DFT results

We ran r2SCAN on Bi6Se2S4Te3 (space group Cm) (remark: doubtful: it includes the strain energy of another functional's geometry) and found that its formation energy referenced to the R3m phases of Bi$_2$Se$_2$Te and Bi$_2$S$_2$Te is 3.703 meV atom⁻¹.
We ran optB88-vdW on Bi$_6$SeS$_5$Te$_3$ (space group Cm) (remark: doubtful: it includes the strain energy of another functional's geometry) and found that its formation energy referenced to the R3m phases of Bi$_2$Se$_2$Te and Bi$_2$S$_2$Te is -4.001 meV atom⁻¹.